Calculated properties

The reaction RuO4 → RuO4* (between the inhibitors) at a full inhibitor layer of butanoic acid (bound by nPrCOOH → C4H7O2* + ½ H2; 6.1 per nm²), less one molecule per cell, on pristine Cu(111) (simulation cell cross-section 1.48 nm²) was studied in rev-vdW-DF2//r2SCAN+rVV10 (remark: not checked against measurements; the adsorbed precursor is ionized, so this holds only at about one per cell; the inhibitors move aside, over an unknown barrier; the top may be a constrained point on the way into the layer), where its barrier height measured from the adsorbed state equals 0.29 eV.
The reaction GeCl4(g) + H* → GeCl3* + HCl(g) (exchange with a surface group; the two bonds swap partners) at a surface Si atom on H/Si(001)-(2×1) (periodic surface cell, 2.36 nm²) was studied in r2SCAN+rVV10 (remark: not checked against measurements), where its ΔE‡ (from the adsorbed state) equals 1.64 eV, its ΔETS with reactants at infinite separation as reference equals 1.32 eV, its reverse barrier from the adsorbed products equals 1.75 eV and its Ea,overall incl. desorption (largest energy increase from any state to a later one) equals 1.64 eV.
The ligand transfer F* + Ga(CH3)3 → CH3* + GaF(CH3)2, which hands CH3 to a top Si atom (originally bonded to 3 O and 1 F) on low-cristobalite SiO₂(101) with 4.9 F per nm² (1.63 nm^2 surface supercell) was studied in HSE06-D3(BJ)//r2SCAN+rVV10 (remark: r2SCAN+rVV10 missed its lab check on barriers), where its barrier height measured from the adsorbed state equals 1.05 eV, its saddle-point energy relative to the separated reactants equals 0.63 eV, its reverse barrier from the adsorbed products equals 0.97 eV and its Ea,overall (largest rise from any state to a later one, incl. desorption) equals 1.05 eV.
The reaction N-H* + BCl3 → N-BCl2* + HCl (first ligand exchange) on β-Si₃N₄(0001) bearing 6.0 NH₂ groups and 6.0 NH groups per nm² (periodic surface cell, 1.50 nm²) was studied in HSE06-D3(BJ)//r2SCAN+rVV10 (remark: r2SCAN+rVV10 missed its lab check on barriers; the saddle may be that of another motion), where its ΔE‡ (from the adsorbed state) equals 0.92 eV, its ΔETS with reactants at infinite separation as reference equals -0.90 eV and its reverse barrier from the adsorbed products equals 0.19 eV.
Within ωB97M-V//r2SCAN+rVV10, the reaction SiHCl3(g) → SiHCl2* + Cl* (dissociative adsorption) at the two atoms of one dimer (bare Si and bare Si) on (001)-(2×1) surface of Si₀.₅Ge₀.₅ strained to silicon (−2.0%), hydrogen-terminated away from the reaction site (periodic surface cell, 2.36 nm²) (remark: r2SCAN+rVV10 missed its lab check on barriers; one random arrangement of the alloy) is found to have a ΔE‡ (from the adsorbed state) of 0.28 eV, a ΔETS with reactants at infinite separation as reference of -0.25 eV, a reverse activation barrier Ea(rev) of 2.33 eV and an overall kinetic barrier (largest cumulative energy climb between any state and a later one) of 0.28 eV.
The reaction H2S(g) → SH* + H* (dissociative adsorption) at the two atoms of one dimer (bare Ge and bare Ge) on otherwise H-covered Ge(001)-2×1 (2.56 nm² cell) was studied in RPBE//r2SCAN+rVV10 (remark: r2SCAN+rVV10 missed its lab check on barriers), where its ΔE‡ (from the adsorbed state) equals 0.30 eV, its ΔETS with reactants at infinite separation as reference equals 0.07 eV and its reverse activation barrier Ea(rev) equals 1.24 eV.
The reaction MoCl5 → MoCl4* + Cl* at a full inhibitor layer of 3-hexyne (bound by hexyne + H* → C6H11*; 2.5 per nm²) on amorphous HfO2 with 6.7 OH per nm² (1.19 nm² cell) was studied in HSE06-D3(BJ)//r2SCAN+rVV10 (remark: not checked against measurements; an unconfirmed saddle; includes a rearrangement of the surface; one patch of a glass that a learned potential made; the adsorbed precursor is ionized, so this holds only at about one per cell), where its barrier height measured from the adsorbed state equals 1.05 eV.